DFT results

r²SCAN+rVV10 run on PH3 on Si(100)-(2×1) with each dimer atom capped by a single F, 0.85 intact molecules per nm² finished: net Bader charge of the adsorbate = 0.09 e, adsorbate-induced shift of the vacuum level = -0.49 eV
DFT (r2SCAN) run on amorphous GaZnO_x (Ga/Zn = 1/2), interstitial H (charge 0; as H on metal; nearest metals Zn at 1.7 Å, Zn at 1.8 Å, Zn at 1.9 Å, Zn at 2.8 Å and Zn at 3.5 Å) (remark: not checked against measurements; a learned potential made the glass; the structure isn't a minimum in HSE06; this form is never the stable one in HSE06) finished: second-moment width √M2 of the full In, Ga and H ESR hyperfine envelope = 10.4 mT, standard deviation of the complete electron paramagnetic resonance line shape from hyperfine coupling to all indium, gallium and hydrogen nuclei but the single largest contributor = 0.5 mT, participation ratio P of the spin distribution (~160-atom cell, whole cell = 1) = 0.050
r²SCAN+rVV10 run on one Ne atom on free-standing monolayer h-BN with a divacancy, transition-state structure for through-plane transport (remark: bonds of the sheet break open) finished: vertical distance from the central plane of the sheet = 0.01 Å, in-plane radial distance r from the defect center = 0.49 Å, QTAIM charge of Ne = -0.04 e, shortest guest–sheet Ne–B distance = 2.04 Å, in-plane dilation Δr of the opening, as the mean displacement of the closest atoms away from the guest = 0.56 Å, maximum atomic displacement in the sheet = 0.84 Å
PBE0-D3(BJ)//ωB97X-D3(BJ) run on gas-phase dissociative ionization e⁻ + Ge(allyl)Me3 → Ge(allyl)Me2 + CH3⁺ + 2 e⁻ (remark: not checked against measurements) finished: thermodynamic energy threshold E_thr at 0 K = 13.30 eV
DLPNO-CCSD(T)/CBS//B3LYP-D4 plus ωB97M-V/SMD solvation run on cleavage of the Si–Si bond in the Si cluster model SiH2(OH)-Si(OH)3 by aqueous F⁻, 3 additional explicit water molecules, 1 M etchant, associative mechanism (remark: this method missed its lab check) finished: relative Gibbs energy of the pre-reactive complex (25 °C, separated reactants as zero) = 11.8 kJ mol⁻¹, relative Gibbs energy of intermediate 1 (adduct, 25 °C, separated reactants = 0) = 25.7 kJ mol⁻¹, Gibbs energy change from the separated reactants to transition state 2 (Si–Si bond scission) at 25 °C = 78.0 kJ mol⁻¹, ΔG(IM2) relative to isolated reactants (bond cleaved, new group on central atom, T = 25 °C) = 69.7 kJ mol⁻¹, Gibbs free energy change at 25 °C from the separated reactants to the third transition state (2 H transfers) = 73.9 kJ mol⁻¹, Gibbs free energy of the product complex relative to the separated reactants at 25 °C = -107.1 kJ mol⁻¹
DFT (r2SCAN) run on amorphous InGaO_x (In/Ga = 1/5), O atom (bonded to 1 In and 2 Ga; 3.41 Å from the defect) at an O vacancy holding two H (charge +2; as one H on metal and a hydroxyl; the missing O was bonded to 3 Ga; nearest metals Ga at 2.0 Å, Ga at 2.2 Å, Ga at 2.6 Å, Ga at 3.2 Å and Ga at 3.4 Å) (remark: not checked against measurements; a learned potential made the glass; without the cell's charged background, about 0.2 eV higher per unit of positive charge; with the core hole its sign may differ) finished: initial-state O 1s binding energy relative to the average for oxygen in the defect-free film = -0.03 eV, initial-state oxygen 1s core-electron binding energy minus that of the same atom without the defect = -0.01 eV
ωB97M-V/C-PCM//B3LYP-D4 with no outer waters and a literature proton hydration energy run on reduction half-reaction [Fe(CN)2(H2O)4]⁺ + e⁻ → [Fe(CN)2(H2O)4] in water, ligand, in any protonation state: cyanide (remark: the same calculation in ωB97M-V/SMD missed its lab check) finished: E°_red (vs. SHE) = 1.79 V
ωB97M-V//ωB97X-D3(BJ) run on gaseous GeCl2(py), name: dichloro(pyridine)germanium finished: ΔE_relax (cation, neutral geometry → cation geometry) = -0.74 eV, energy of the optimised anion relative to the vertically formed anion = -0.40 eV
PBE0-D3(BJ)//ωB97X-D3(BJ) run on cleavage of the TiHCl2–H bond in gas-phase TiH2Cl2 (remark: not checked against measurements) finished: D_0 = 2.09 eV
r²SCAN+rVV10 run on ZnO (wurtzite), Li content 8.33% and Al content 8.33% of cation sites, fully relaxed, single Zn40Li4Al4O48 SQS finished: volume per cation site = 22.88 Å3, c/a axial ratio = 1.604, average internal cell parameter u, in units of c = 0.3822
PBE0-D3(BJ)//ωB97X-D3(BJ) run on reactant adduct of the vapor-phase abstraction step TiCl4 + H → TiCl3 + HCl, spin-1/2 state (remark: not checked against measurements) finished: H_rel (298 K, separated reactants as zero) = -1.4 kJ mol⁻¹
DD-PBE0 on HSE06 geometries run on monoclinic InGaZnO4 (IGZO) (#10), gallium–vacancy complex (Ga_Zn–V_Zn), Ga and Zn ordered in rows, charge 0, spin 1/2, about Cs symmetry, nucleus: In with 6 O at 2.13 to 2.24 Å, 2.22 Å from the atom with the most spin, mean of 2 alike (remark: this charge is never the stable one) finished: e²Qq/h of ¹¹⁵In = 188 MHz, net spin within the atom's Voronoi cell = -0.006 electrons
RPBE ΔSCF on r²SCAN+rVV10 geometries run on adsorbate-free Mo(110), O atom (in C5O5W; bonded to C, and to 2 Mo of the surface) of the adsorbed product of the step W(CO)6 → W(CO)5* + CO*, adsorbed at an areal density of 0.89/nm² (remark: its lab check passed, but had no case like this; the product may have lower forms) finished: BE(O 1s) relative to the Fermi edge with single-line experimental calibration = 531.30 eV
r²SCAN+rVV10//rev-vdW-DF2 run on Al(C2H5)Br2* → Al(C2H5)Br* + Br* on the Al-terminated Al3Ti(110) surface (remark: this method puts whole depositions too far uphill) finished: reaction energy for separately adsorbed reactants and products = 0.13 eV
DFT (r2SCAN) run on amorphous multicomponent oxide with In, Ga and Zn cations in a mole ratio of 2:2:1, Zn atom (bonded to 4 O at 1.91 to 2.07 Å), defect-free quenched configuration #8 (remark: such values missed their lab check; a learned potential made the glass) finished: ⁶⁷Zn quadrupole coupling constant (C_Q) = 19.6 MHz, η (EFG) = 0.62
r²SCAN+rVV10 run on a single Rh adatom at an A step (with a square microfacet) of Cu(111) (remark: this method missed its lab check on barriers; the adatom is metastable, as it's lower once it enters or rearranges the surface) finished: activation energy for adatom hopping on the upper terrace = 0.067 eV, edge-diffusion activation barrier at the lower step edge (hop mechanism) = 0.507 eV, step-descent barrier by hopping, from the upper step edge = 0.923 eV, ESB for a descending hop (descent transition state relative to terrace transition state) = 0.782 eV, Eex for descent of the step (from the upper edge) = 0.089 eV, ΔEES for the exchange mechanism, ETS(descent) − ETS(terrace) = -0.053 eV
r²SCAN+rVV10 run on one Li adatom on freestanding perfect 1H-MoS2 monolayer with the in-plane lattice expanded by 4% biaxially, activated state for permeation through the membrane finished: ΔE_def(sheet) = 2.35 eV
transition-state theory on r²SCAN+rVV10 run on amorphous Si3N4 with 4.3 NH2 and 4.3 NH per nm², reaction [C4H10N]H* + HfCp(NMe2)3 → [C4H10N]Hf(C5H5)(NMe2)2* + HNMe2 (HfCp(NMe2)3 = (cyclopentadienyl)tris(dimethylamido)hafnium) at a full inhibitor layer of butylamine (bound by BuNH2 → C4H11N*; 1.7 per nm²), less one molecule per cell,, 1.16 nm² cell, gas at 10 Pa (remark: not checked against measurements; its edge-sharing tetrahedra may be unusually reactive; one patch of a glass that a learned potential made; the slab has a lower form; with estimated vibrations) finished: Arrhenius activation energy at 250 °C, relative to the adsorbed state = 0.59 eV, lg(A/s⁻¹) for the forward reaction of the adsorbed reactant, T = 250 °C = 11.8, log10 of the first-order rate constant for reaction of the adsorbed species, in s⁻¹, at 250 °C = 6.1, log10(k_rev/s⁻¹) at 250 °C = 12.4, decadic logarithm of the reaction probability per incident molecule at 250 °C = -2.8
r²SCAN with semicore states run on amorphous InZnO_x (In/Zn = 1/3), Zn atom (bonded to 4 O at 1.94 to 2.02 Å), defect-free quenched configuration #3 (remark: such values missed their lab check; a learned potential made the glass) finished: ⁶⁷Zn quadrupole coupling constant (C_Q) = 16.2 MHz
RPBE//r²SCAN+rVV10 run on Si0.5Ge0.5(100)-(2×1) with one H per dimer atom, etch step (*Ge)(*GeH)(*Si)SiF + HF(g) + H2O(g) → (*Ge)(*Si)SiF2 + *GeH2 + H2O(g) (HF breaking the Si-Ge dimer bond, with H2O as the proton's relay), 1.22 nm² cell, Si site starting with bonds of 1.61 Å to F, 2.36 Å to another Si, and 2.39 and 2.45 Å to Ge (remark: r2SCAN+rVV10 missed its lab check on barriers; a higher saddle may lie on the way; a lower path may exist; one random arrangement of the alloy; the saddle covers only a later part of the step; the saddle covers only part of the step) finished: activation energy of the reverse reaction, measured from the adsorbed products = 1.79 eV
HSE06 ΔSCF on r²SCAN+rVV10 geometries run on a-Al2O3 functionalized with OH at 7.2 groups/nm², F atom (bonded to Hf, and to Al of the surface) of intact adsorbed HfF4, adsorbed at an areal density of 0.90/nm² (remark: not checked against measurements; one small patch, and a learned potential made the glass; the surface is metastable, as it has a lower form; a bond of the surface opens) finished: F 1s core-electron binding energy shift (ΔCEBE) relative to F bound to Hf in an isolated HfF4 molecule = -2.41 eV
DFT-PBEsol run on (OH + H)/Ge(100)-(2×1) with one pair on every dimer and all pairs oriented alike along the row, band of the Ge-O stretch of O bonded to Ge and Mo (mixed with the skeletal bend at Mo bonded to Cl and three O; one mode per cell) at the reacting site after the step O-H* + MoO2Cl2 → O-MoO2Cl* + HCl, computational cell 1.3 nm² in area (remark: not checked against measurements; the product may have lower forms; rough, from few k-points) finished: per-cell infrared absorption intensity summed over x and y in the surface plane = 6.2 km/mol
PBE0-D3(BJ)//ωB97X-D3(BJ) run on gaseous TiPhCl3, name: trichloro(phenyl)titanium (remark: not checked against measurements) finished: vertical ionization energy = 9.41 eV, adiabatic ionisation energy = 8.99 eV, vertical electron affinity = 1.99 eV, adiabatic electron affinity = 2.43 eV, VDE of the anion = 2.80 eV
r²SCAN+rVV10 run on amorphous SiO2 with 4.1 OH per nm², C atom (in CF2; bonded to 2 F, and to O and Si of the surface) of reacted CF2 (inserted into a surface Si-O bond), coverage 0.69 per nm² (remark: one small patch, and a learned potential made the glass; the surface is metastable, as it has a lower form; other products may be lower) finished: d_min(C–F) = 1.36 Å, maximum C–F bond length = 1.37 Å, C(adsorbate)-O(surface) bond distance = 1.38 Å, C(adsorbate)-Si(surface) bond distance = 1.94 Å, height z (z = 0 at the top heavy atom of the adsorbate-free surface) = -0.1 Å
scalar-relativistic PBE0 run on isolated system of one neutral chromium atom and one neutral molybdenum atom, most stable electronic state found, E = 0 for the dissociated atoms (remark: not checked against measurements) finished: interaction energy at a separation of 2 Å = -0.883 eV
rev-vdW-DF2 run on SiClF2* decomposition to SiClF* + F* on the Si termination of C49-TiSi2(021) in the a < c < b cell setting finished: length of the breaking F-Si bond in the transition state = 2.14 Å, magnitude of the imaginary frequency at the transition state in the rigid-slab approximation = 80 cm^-1, Bader charge on the adsorbate in the transition state (net) = -0.90 e, E_ZPE(TS) − E_ZPE(IS) = -0.04 eV
scalar-relativistic r²SCAN run on an isolated pair of neutral Ar and Lu atoms, lowest electronic state found finished: HOMO eigenvalue at an interatomic distance of 0.7 Å = -3.40 eV, HOMO eigenvalue at an interatomic distance of 0.8 Å = -3.69 eV, HOMO eigenvalue at an interatomic distance of 0.9 Å = -3.15 eV, HOMO eigenvalue at an interatomic distance of 1 Å = -3.43 eV, HOMO eigenvalue at an interatomic distance of 1.1 Å = -3.82 eV, HOMO eigenvalue at an interatomic distance of 1.2 Å = -3.56 eV
r²SCAN ΔSCF on HSE06 geometries run on SiO2 on 4H-SiC(11-20), added C atom (bonded to 1 O at 1.20 Å, 1 C at 1.53 Å and 1 Si at 1.92 Å; 0.8 Å into the amorphous SiO2 from the interface) at interstitial C (charge 0; 0.8 Å into the amorphous SiO2 from the interface) in a stack (remark: atoms' shifts narrowly missed their lab check; one small model of the interface; atoms move off their sites; includes this model's interface dipole) finished: C 1s BE shift (reference: mean peak position inside defect-free 4H-SiC) = 3.16 eV
hybrid DFT (HSE06) run on Si2N2O (Cmc21), O on N's site next to a vacancy of Si, charge 0, spin 1/2, about C1 symmetry, nucleus: Si with 2 O at 1.66 to 1.78 Å and 3 N at 1.81 to 1.94 Å, part of the defect, 1.93 Å from the atom with the most spin (remark: the isotropic part lacks core polarization) finished: isotropic hyperfine interaction with the ²⁹Si nucleus = 11.0 MHz, axial component b of the ²⁹Si hyperfine tensor (A∥ = a + 2b) = -1.01 MHz
ωB97M-V//ωB97X-D3(BJ) run on gaseous Si(nBu)Cl, name: butylchlorosilicon (remark: not checked against measurements) finished: adiabatic electron affinity = 0.76 eV
hybrid DFT (HSE06) run on hydrogen interstitial (H_i) in a-In-Ga-Zn-O with In:Ga:Zn = 3:2:1, structure 3, 174 atoms per cell (remark: a learned potential made the glass; not checked against measurements; the RPA puts such levels lower in energy) finished: (+1/-1) transition level below the conduction band minimum (most stable site for each charge state, hydride only for charge -1) = -1.14 eV, energy of the conduction band minimum relative to the (+1/-1) transition level, between each charge state's most favourable site = -0.89 eV
DLPNO-CCSD(T)/CBS//B3LYP-D4 plus ωB97M-V/SMD solvation run on scission of the Si-N bond of Si(NH2)2(OH)-NHSiH3 (a Si3N4 model cluster) by OH⁻ in aqueous solution, 1 further explicit water, etchant at 1 mol/L, associative path (remark: this method missed its lab check; with so few waters the separated reactants lie too high, so the etchant seems too reactive; ωB97M-V's Si-N barriers are far below those from measured etch rates) finished: free energy of activation ΔG_act (25 °C, max. rise from reactants or any prior minimum) = 54.5 kJ mol⁻¹, log10 of the reaction rate per bond in 1/s from the Eyring equation at 25 °C with 1 M etchant = 3.3